Simulation summary

Q: What does r2SCAN give for Fe₃Ga in Immm, No. 71 (remark: metallic, and in good metals electrons carry most of the heat)?
A: The bulk over shear modulus is 2.63, the longitudinal sound speed is 5.44 km/s, the transverse sound speed is 2.73 km/s, the mean sound speed is 3.06 km/s, the Debye temperature is 396 K and the minimum lattice thermal conductivity is 1.1 W/(m K).

Q: What does r2SCAN give for Sr₂Cu(OH)₆ in P2₁/c, No. 14?
A: The bulk over shear modulus is 1.89, the longitudinal sound speed is 5.24 km/s, the transverse sound speed is 2.92 km/s, the mean sound speed is 3.25 km/s, the Debye temperature is 457 K and the minimum lattice thermal conductivity is 1.4 W/(m K).

Q: What does r²SCAN+rVV10 give for CsReBr4 in Pbca?
A: The bulk over shear modulus is 2.22, the longitudinal sound speed is 1.88 km/s, the transverse sound speed is 1.00 km/s, the mean sound speed is 1.11 km/s, the Debye temperature is 103 K and the minimum lattice thermal conductivity is 0.21 W/(m K).

Task: estimate the r2SCAN result for Nd₂Mo₄O₁₅ in P1̄, No. 2.
Answer: bulk over shear modulus 2.74, longitudinal sound speed 3.97 km/s, transverse sound speed 1.97 km/s, mean sound speed 2.21 km/s, Debye temperature 264 K and minimum lattice thermal conductivity 0.71 W/(m K)